First-principles data

DFT (r2SCAN) gives Sc5Pt6In (Immm) a plasma frequency of 4.95 eV, a rms Fermi velocity of 6.00 ×10⁵ m/s, a resistivity times mean free path of 12.8 ×10⁻¹⁶ Ω m², a lowest plasma frequency of 4.15 eV, a highest plasma frequency of 6.03 eV and a resistivity times mean free path along best axis of 9.12 ×10⁻¹⁶ Ω m².